Compound; Space group; Theory; Refractive index (RI); Birefringence; observed
Nd3GaO6; Cmc2_1, #36; r²SCAN, of the electrons alone, at long wavelengths; 2.000; 0.031; -
LiNbO3-type MgTiO3; R3c; r²SCAN, of the electrons alone, at long wavelengths; 2.166; 0.113; MgTiO3 (geikielite (hexagonal), R-3): refractive index 2.19 (mean index)
Cs2RbLuF6; Fm-3m, #225; r²SCAN, of the electrons alone, at long wavelengths; 1.463; 0.000; -
Na4BN2(N3); P2/m; r²SCAN, of the electrons alone, at long wavelengths; 1.698; 0.292; -
ReAsO6; R-3, #148; r²SCAN, of the electrons alone, at long wavelengths; 2.672; 0.055; -
UO2(SO4) (uranyl sulfate); P3_1, #144; r²SCAN, of the electrons alone, at long wavelengths; 1.676; 0.023; -
LiAsO2 (lithium metaarsenite); Iba2, #45; r²SCAN, of the electrons alone, at long wavelengths; 1.746; 0.197; -
Ti(SCN)2Cl2; P-1; r²SCAN, of the electrons alone, at long wavelengths; 2.337; 1.078; -
Cs2NaAlP2; Ibam, #72; r²SCAN, of the electrons alone; 2.377; 0.257; -
NaV2ReO9; P4/n, #85; r²SCAN, of the electrons alone, at long wavelengths; 1.908; 0.302; -
Li2PbGeO4; I-42m, #121; r²SCAN, of the electrons alone, at long wavelengths; 2.086; 0.017; -
alpha-ruthenium tetraphosphide; -; r²SCAN, of the electrons alone, at long wavelengths; 3.986; 0.143; -
Sr(N3)2 (strontium azide); Ccce, #68; r²SCAN, of the electrons alone, at long wavelengths; 1.651; 0.440; -
Na2PdAs2; Cmcm, #63; r²SCAN, of the electrons alone, at long wavelengths; 3.527; 0.928; -
BaMgMo2O8; P-3m1; r²SCAN, of the electrons alone, at long wavelengths; 1.719; 0.081; -
high-pressure orthorhombic iron tetraphosphide; -; r²SCAN, of the electrons alone; 4.157; 0.207; -
K2Ca3Si3O10; P-1, #2; r²SCAN, of the electrons alone, at long wavelengths; 1.660; 0.009; -
Cs3CaF5; Immm, #71; r²SCAN, of the electrons alone, at long wavelengths; 1.493; 0.007; -
LuAgSe2; P-3m1, #164; r²SCAN, of the electrons alone, at long wavelengths; 2.934; 0.041; -
CsAlO2; Immm; r²SCAN, of the electrons alone, at long wavelengths; 1.603; 0.024; -
Lu2(CN2)3 (lutetium carbodiimide); C2/m, #12; r²SCAN, of the electrons alone, at long wavelengths; 1.898; 0.629; -
K4SiO4 (potassium orthosilicate); P2_1/c, #14; r²SCAN, of the electrons alone, at long wavelengths; 1.577; 0.009; -
BiAsO4; I41/a; r²SCAN, of the electrons alone, at long wavelengths; 2.231; 0.036; refractive index 2.2 (β, at 589 nm, only one index listed)
AgPb2InS4; C2/m; r²SCAN, of the electrons alone; 3.267; 0.177; -
RbY(TeO3)2; Pnma, #62; r²SCAN, of the electrons alone, at long wavelengths; 1.822; 0.086; -
Tb2Si2O7; Pnma; r²SCAN, of the electrons alone, at long wavelengths; 1.772; 0.015; -
ZrNI; C2/c; r²SCAN, of the electrons alone, at long wavelengths; 2.358; 0.527; -
NaAgAs2S4; C2, #5; r²SCAN, of the electrons alone, at long wavelengths; 3.021; 1.267; -
CsLiCaS2; I-4m2, #119; r²SCAN, of the electrons alone; 1.852; 0.062; -
Na2Li4Br3Cl3; P1, #1; r²SCAN, of the electrons alone, at long wavelengths; 1.559; 0.019; -
K5ReO6; C2/m, #12; r²SCAN, of the electrons alone, at long wavelengths; 1.783; 0.025; -
δ-BiBO; -; r²SCAN, of the electrons alone, at long wavelengths; 2.038; 0.056; BiB3O6 (C2): refractive index 1.917 (single crystal, at 1064 nm, greatest principal value, 298 K)